Simulation summary

Calculations on a C atom (bonded to 3 H and C; one of 2 alike) of gaseous methoxo(methyl)bis(methylcyclopentadienyl)zirconium (Zr(MeCp)2Me(OMe)) (isolated molecule) with RPBE ΔSCF on r2SCAN+rVV10 geometries (remark: its lab check passed, but lacked some of these elements) yield a core-level C 1s binding energy (from the vacuum level, calibrated to one measured line) of 290.38 eV and a core-level C 1s binding-energy shift (relative to C bonded to 4 H in gaseous CH4) of -0.46 eV.
With r2SCAN ΔSCF on r2SCAN+rVV10 geometries, we obtain for a C atom (in CH3; bonded to 3 H, and to Si of the surface) of reacted CH4 (split into CH3 (on Si) and H (on N)) on bare β-Si3N4(0001) (coverage 0.67 per nm²) (remark: its lab check passed, but had no case like this; the surface is metastable, as it has a lower form; other products may be lower) a core-level C 1s binding energy (from the vacuum level of the adsorbate-free surface, calibrated to one measured line) of 289.08 eV.
With r2SCAN ΔSCF on r2SCAN+rVV10 geometries, we obtain for a C atom (bonded to 2 H, C and Al, and to Mo of the surface) of intact adsorbed AlEt3 on 0.5 ML O(3-fold hollow)/Mo(110)-(2×1) (coverage 0.89 per nm²) (remark: its lab check passed, but had no case like this; at best metastable, as a reacted form is lower) a core-level C 1s binding energy (from the Fermi level, calibrated to one measured line) of 283.22 eV.
Calculations on a C atom (bonded to 3 H and O) of intact adsorbed MeOH on bare Al(111) (coverage 0.91 per nm²) with RPBE ΔSCF on r2SCAN+rVV10 geometries (remark: its lab check passed, but had no case like this) yield a core-level C 1s binding energy (from the Fermi level, calibrated to one measured line) of 287.06 eV.
Calculations on a C atom (bonded to 3 H and C; C-C 1.47 Å) of intact adsorbed acetylacetone (enol) on clean α-Al2O3(0001) slab (coverage 0.73 per nm²) with r2SCAN ΔSCF on r2SCAN+rVV10 geometries (remark: at best metastable, as a reacted form is lower) yield a core-level C 1s binding energy (from the vacuum level of the adsorbate-free surface, calibrated to one measured line) of 291.10 eV.
With HSE06 ΔSCF, we obtain for an added C atom (bonded to 3 H at 1.08 to 1.09 Å and 1 Si at 1.86 Å; 0.3 Å into the amorphous SiO2 from the Si/SiO2 interface at the channel's upper face) at a Si dangling bond (backed by two Si and one O) with added CH3 (charge 0; 0.2 Å into the amorphous SiO2 from the Si/SiO2 interface at the channel's upper face) in a stack of (001) silicon with HfO2 over an interlayer of SiO2 (remark: atoms' shifts narrowly missed their lab check; one small model of the interface) a core-level C 1s binding energy (from the valence band maximum of Si, calibrated to one measured line) of 283.04 eV.
Calculations on a C atom (bonded to 2 H, O and C; one of 3 alike) of gaseous triethoxoaluminium (Al(OEt)3) (isolated molecule) with RPBE ΔSCF on r2SCAN+rVV10 geometries (remark: its lab check passed, but lacked some of these elements) yield a core-level C 1s binding energy (from the vacuum level, calibrated to one measured line) of 291.92 eV and a core-level C 1s binding-energy shift (relative to C bonded to 4 H in gaseous CH4) of 1.08 eV.
Calculations on a C atom (bonded to 2 O and C) of intact adsorbed acetic acid on bare Ru(0001) (coverage 0.99 per nm²) with RPBE ΔSCF on r2SCAN+rVV10 geometries yield a core-level C 1s binding energy (from the Fermi level, calibrated to one measured line) of 287.38 eV.
Calculations on a C atom (bonded to H, 2 C and Hf; one of 10 alike) of intact adsorbed HfCp2Cl2 on bare Cu(111) (coverage 1.14 per nm²) with PBEsol ΔSCF on r2SCAN+rVV10 geometries (remark: its lab check passed, but had no case like this) yield a core-level C 1s binding energy (from the Fermi level, calibrated to one measured line) of 284.81 eV.
With HSE06 ΔSCF on r2SCAN+rVV10 geometries, we obtain for a C atom (in C2H4O; bonded to H, O and C, and to O of the surface) of reacted MeCHO (inserted into a surface Si-O bond) on amorphous SiO2 with 4.1 F per nm² (coverage 0.69 per nm²) (remark: its lab check passed, but had no case like this; one small patch, and a learned potential made the glass; the surface is metastable, as it has a lower form; other products may be lower) a core-level C 1s binding energy (from the vacuum level of the adsorbate-free surface, calibrated to one measured line) of 294.57 eV.
Calculations on a C atom (bonded to 3 H and C; 2.5 Å above the adsorbate-free surface's top heavy atom) of intact adsorbed acetone on clean (001)-oriented C54 TiSi2 surface (coverage 0.64 per nm²) with r2SCAN ΔSCF on r2SCAN+rVV10 geometries (remark: its lab check passed, but had no case like this; the thin slab distorts; the surface is metastable, as it has a lower form) yield a core-level C 1s binding energy (from the Fermi level, calibrated to one measured line) of 285.28 eV.
Calculations on a C atom (bonded to 3 F and C; C-F 1.34 to 1.35 Å, C-C 1.52 Å) of intact adsorbed hexafluoroacetylacetone (enol) on clean Rh(111) (coverage 1.01 per nm²) with PBEsol ΔSCF on r2SCAN+rVV10 geometries (remark: its lab check passed, but had no case like this) yield a core-level C 1s binding energy (from the Fermi level, calibrated to one measured line) of 290.87 eV.
With RPBE ΔSCF on r2SCAN+rVV10 geometries, we obtain for a C atom (bonded to N and 3 C; one of 2 alike) of gaseous bis(tert-butylimido)bis(dimethylamido)tungsten (W(NtBu)2(NMe2)2) (isolated molecule) (remark: its lab check passed, but lacked some of these elements) a core-level C 1s binding energy (from the vacuum level, calibrated to one measured line) of 290.91 eV and a core-level C 1s binding-energy shift (relative to C bonded to 4 H in gaseous CH4) of 0.07 eV.
With PBEsol ΔSCF on r2SCAN+rVV10 geometries, we obtain for a C atom (bonded to 3 H and Al) of intact adsorbed AlMe2(OiPr) on hydroxylated monoclinic HfO2(-111), with 2.3 terminal OH and 2.3 bridging OH per nm² (coverage 0.76 per nm²) (remark: its lab check passed, but had no case like this) a core-level C 1s binding energy (from the vacuum level of the adsorbate-free surface, calibrated to one measured line) of 287.96 eV.
With PBEsol ΔSCF on r2SCAN+rVV10 geometries, we obtain for a C atom (in C2H5S; bonded to 2 H, C and S) of reacted EtSH (split into C2H5S (on Al) and H (on N)) on bare AlN(10-10) (coverage 1.08 per nm²) (remark: its lab check passed, but had no case like this; other products may be lower) a core-level C 1s binding energy (from the vacuum level of the adsorbate-free surface, calibrated to one measured line) of 289.87 eV.
With RPBE ΔSCF on r2SCAN+rVV10 geometries, we obtain for a C atom (bonded to 2 H, O and C; one of 3 alike) of gaseous triethoxyborane (B(OEt)3) (isolated molecule) a core-level C 1s binding energy (from the vacuum level, calibrated to one measured line) of 291.89 eV and a core-level C 1s binding-energy shift (relative to C bonded to 4 H in gaseous CH4) of 1.05 eV.
Calculations on a C atom (in C9H17N2Zr; bonded to H, 2 C and Zr; one of 5 alike) of the adsorbed product of the step O-H* + ZrCp(NMe2)3 → O-Zr(C5H5)(NMe2)2* + HNMe2 on hydroxylated monoclinic ZrO2(-111) surface (4.5 bridging OH/nm²) (coverage 0.75 per nm²) with r2SCAN ΔSCF on r2SCAN+rVV10 geometries (remark: its lab check passed, but had no case like this; the product may have lower forms) yield a core-level C 1s binding energy (from the vacuum level of the adsorbate-free surface, calibrated to one measured line) of 289.19 eV.
Calculations on a C atom (bonded to 3 H and Si; one of 2 alike) of intact adsorbed SiMe2(NMe2)2 on p(2×2)-O/Ir(111) (0.25 ML, fcc hollow) (coverage 0.98 per nm²) with PBEsol ΔSCF on r2SCAN+rVV10 geometries (remark: its lab check passed, but had no case like this) yield a core-level C 1s binding energy (from the Fermi level, calibrated to one measured line) of 284.24 eV.
Calculations on a C atom (bonded to 3 H and C; one of 2 alike) of gaseous butane (isolated molecule) with r2SCAN ΔSCF on r2SCAN+rVV10 geometries yield a core-level C 1s binding energy (from the vacuum level, calibrated to one measured line) of 290.47 eV, a core-level C 1s binding-energy shift (relative to C bonded to 4 H in gaseous CH4) of -0.37 eV, an initial-state part of the C 1s shift (relative to C bonded to 4 H in gaseous CH4) of 0.15 eV and a final-state (screening) part of the C 1s shift (relative to C bonded to 4 H in gaseous CH4) of -0.52 eV.
Calculations on a C atom (bonded to 3 H and 2 Al; one of 2 alike) of gaseous trimethylaluminium dimer (Al2Me6) (isolated molecule) with r2SCAN ΔSCF on r2SCAN+rVV10 geometries (remark: its lab check passed, but lacked some of these elements) yield a core-level C 1s binding energy (from the vacuum level, calibrated to one measured line) of 290.19 eV, a core-level C 1s binding-energy shift (relative to C bonded to 4 H in gaseous CH4) of -0.65 eV, an initial-state part of the C 1s shift (relative to C bonded to 4 H in gaseous CH4) of 0.56 eV and a final-state (screening) part of the C 1s shift (relative to C bonded to 4 H in gaseous CH4) of -1.21 eV.
With PBEsol ΔSCF on r2SCAN+rVV10 geometries, we obtain for a C atom (bonded to 3 H and C; one of 4 alike) of gaseous tetrakis(ethylmethylamido)tin (Sn(NEtMe)4) (isolated molecule) a core-level C 1s binding energy (from the vacuum level, calibrated to one measured line) of 290.07 eV and a core-level C 1s binding-energy shift (relative to C bonded to 4 H in gaseous CH4) of -0.77 eV.
Calculations on a C atom (bonded to 4 Cl) of gaseous carbon tetrachloride (CCl4) (isolated molecule) with RPBE ΔSCF on r2SCAN+rVV10 geometries yield a core-level C 1s binding energy (from the vacuum level, calibrated to one measured line) of 296.38 eV and a core-level C 1s binding-energy shift (relative to C bonded to 4 H in gaseous CH4) of 5.54 eV.
With r2SCAN ΔSCF on r2SCAN+rVV10 geometries, we obtain for a C atom (bonded to O and 3 C; one of 4 alike) of gaseous tetrakis(tert-butoxo)tin (Sn(OtBu)4) (isolated molecule) a core-level C 1s binding energy (from the vacuum level, calibrated to one measured line) of 291.73 eV, a core-level C 1s binding-energy shift (relative to C bonded to 4 H in gaseous CH4) of 0.89 eV, an initial-state part of the C 1s shift (relative to C bonded to 4 H in gaseous CH4) of 2.21 eV and a final-state (screening) part of the C 1s shift (relative to C bonded to 4 H in gaseous CH4) of -1.32 eV.
With HSE06 ΔSCF on r2SCAN+rVV10 geometries, we obtain for a C atom (in C5H9N2, which has no bond to the surface; bonded to H, C and N; one of 2 alike) of reacted 1,3-dimethylimidazol-2-ylidene (turned into C5H9N2 (with H from the slab, with no bond to the surface)) on 4H-SiC(0001):OH (all top Si atoms singly terminated) (coverage 1.02 per nm²) (remark: an idealized termination; other products may be lower) a core-level C 1s binding energy (from the vacuum level of the adsorbate-free surface, calibrated to one measured line) of 292.57 eV and a core-level C 1s binding-energy shift (relative to the substrate's own line) of 4.72 eV.
Calculations on a C atom (bonded to 2 H, C and Al; one of 2 alike) of intact adsorbed AlEt3 on bare, unpassivated (100) TiN (coverage 0.86 per nm²) with RPBE ΔSCF on r2SCAN+rVV10 geometries (remark: its lab check passed, but had no case like this; the hole is probably overscreened in this small cell) yield a core-level C 1s binding energy (from the Fermi level, calibrated to one measured line) of 284.52 eV.
Calculations on a C atom (in CH3AlCl; bonded to 3 H and Al) of reacted AlMeCl2 (split into CH3AlCl (on Ru) and Cl (on Al and Ru)) on bare, unpassivated (110) RuAl (coverage 1.00 per nm²) with r2SCAN ΔSCF on r2SCAN+rVV10 geometries (remark: its lab check passed, but had no case like this; other products may be lower) yield a core-level C 1s binding energy (from the Fermi level, calibrated to one measured line) of 283.09 eV.
With PBEsol ΔSCF on r2SCAN+rVV10 geometries, we obtain for a C atom (bonded to 3 H and C; 0.5 Å above the adsorbate-free surface's top heavy atom; one of 3 alike) of intact adsorbed Si(OEt)4 on clean amorphous InGaZnO4 surface (coverage 0.86 per nm²) (remark: its lab check passed, but had no case like this; one small patch, and a learned potential made the glass; at best metastable, as a reacted form is lower) a core-level C 1s binding energy (from the vacuum level of the adsorbate-free surface, calibrated to one measured line) of 290.09 eV.
With HSE06 ΔSCF on r2SCAN+rVV10 geometries, we obtain for a C atom (in C2H6Ga; bonded to 3 H and Ga; one of 2 alike) of reacted GaMe3 (split into C2H6Ga (on Ge) and CH3 (on Ge)) on clean Ge(100)-p(2×2) with buckled dimers (coverage 0.78 per nm²) (remark: its lab check passed, but had no case like this; other products may be lower) a core-level C 1s binding energy (from the vacuum level of the adsorbate-free surface, calibrated to one measured line) of 288.66 eV.
Calculations on a C atom (in C3H8N; bonded to 2 H, N and C) of the adsorbed product of the step Hf(NEtMe)4 → Hf(NEtMe)3* + NEtMe* on bare wurtzite ZnO(10-10) (coverage 0.75 per nm²) with PBEsol ΔSCF on r2SCAN+rVV10 geometries (remark: its lab check passed, but had no case like this; the product may have lower forms) yield a core-level C 1s binding energy (from the vacuum level of the adsorbate-free surface, calibrated to one measured line) of 290.17 eV.
With PBEsol ΔSCF on r2SCAN+rVV10 geometries, we obtain for a C atom (bonded to O and 2 C; one of 4 alike) of gaseous bis(acetylacetonato)tin (Sn(acac)2) (isolated molecule) a core-level C 1s binding energy (from the vacuum level, calibrated to one measured line) of 292.25 eV and a core-level C 1s binding-energy shift (relative to C bonded to 4 H in gaseous CH4) of 1.41 eV.
Calculations on a C atom (in C2H5O; bonded to 2 H, O and C) of reacted Si(OEt)4 (split into C6H15O3Si (on Si) and C2H5O (on Si)) on clean Si(100)-p(2×2) with buckled dimers (coverage 0.85 per nm²) with PBEsol ΔSCF on r2SCAN+rVV10 geometries (remark: its lab check passed, but had no case like this; other products may be lower) yield a core-level C 1s binding energy (from the vacuum level of the adsorbate-free surface, calibrated to one measured line) of 291.48 eV.
With HSE06 ΔSCF on r2SCAN+rVV10 geometries, we obtain for a C atom (bonded to 2 H, N and C; C-N 1.46 Å, C-C 1.54 Å) of gaseous bis(1-dimethylamino-2-methyl-2-propoxo)germanium (Ge(dmamp)2) (isolated molecule) a core-level C 1s binding energy (from the vacuum level, calibrated to one measured line) of 290.73 eV and a core-level C 1s binding-energy shift (relative to C bonded to 4 H in gaseous CH4) of -0.11 eV.